Computed values

Hf$_{5}$TaAg$_{2}$ in P$\bar{4}$m2, no. 115, +2.4% uniaxial strain along [001] | LDA | N(E) within ~0.2 eV of E$_{F}$ 0.975 states/eV per atom
RuIn$_{2}$ in P4/mmm, no. 123 | PBEsol | θ$_{D}$^el 317.7 K
CSi7 in I-42m | CHGNet 0.3.0 (machine-learned potential) | minimum optical phonon frequency ω$_{min}$ at the Γ point (imaginary modes negative) 110.9 1/cm
Na$_{2}$NiCl$_{5}$ in I4mm, no. 107 | HISS (remark: doubtful: it relaxed to a cell whose proportions differ from the given one's by over 8%) | V/N 28 Å³ per atom
IrGe in Pnma, at 9 GPa | r²SCAN | longest Ge–neighbour distance in the first coordination sphere 2.554 Å | relative volume variation -4.633 %
Hf4GaS8 in F-43m, on the lattice of Ti4GaS8 | PET-OMat-S (machine-learned potential) | Hill shear modulus 30.05 GPa | Hill-averaged Young's modulus 82.04 GPa | elastic stiffness coefficient c$_{11}$ 138.6 GPa | elastic stiffness coefficient c$_{12}$ 82.72 GPa | elastic stiffness coefficient c$_{44}$ 31.54 GPa | ν (Hill average) 0.365
CrWN$_{2}$ in Cm, no. 8, -2.25% biaxial strain in the (001) plane | r²SCAN | computed electronic band gap 0.0 eV
Sn2Ge2Si3 in R3m, -0.8% biaxial strain in the (0001) plane | r²SCAN | energy difference ΔE with respect to the unstrained lattice 1.744 meV per atom | average in-plane stress (tensile positive) -1.336 GPa